Crystal	Symmetry	Theory	Result
Nb<sub>3</sub>GaN	Cmcm	r²SCAN with the coupling to phonons	electronic heat capacity coefficient calculated with r2SCAN, after any correction for spin-orbit interaction 8.32 mJ/(mol K²)
Ba<sub>3</sub>Ti<sub>3</sub>O<sub>8</sub>	C2/m	r²SCAN	bulk modulus B<sub>0</sub> 145 GPa